RuCl₂(CO)₂ on N-precovered Ru(0001) (5.9 N/nm²), lateral cell area: 1.02 nm² by rev-vdW-DF2 (remark: this method missed its lab check on clean surfaces) → formation energy (against Ru(s), CH4(g), H2O(g), HCl(g) and H2(g)) 1.48 eV, change in adsorption energy from the clean surface (positive if weaker) 1.66 eV
O-O dimer formed by self-trapped holes (peroxide, defect charge +2) in a-InGaZnO₄ prepared at a cooling rate of 3 K/ps, on atoms within a few Å of an O site at the top of the valence band, originally bonded to Zn at 1.89 Å, Zn at 1.94 Å, Zn at 1.99 Å, Zn at 2.10 Å, Fermi level at the conduction band minimum, against the perfect film by HISS (remark: a learned potential made the glass; not checked against measurements, and a related check on crystals missed; one site in one model) → formation energy (charge +2) 3.66 eV
adsorbed cyclo-CCCH₂CHCCHCHCH₂ on the (211) surface of rhodium by rev-vdW-DF2 (remark: this method missed its lab check) → formation energy (against CH4(g) and H2(g)) 7.31 eV
MoO(N(CH3)2) adsorbed on Mo(110) by RPBE//rev-vdW-DF2 (remark: the same calculation in rev-vdW-DF2 missed its lab check) → formation energy (against Mo(s), CH4(g), NH3(g), H2O(g) and H2(g)) 1.49 eV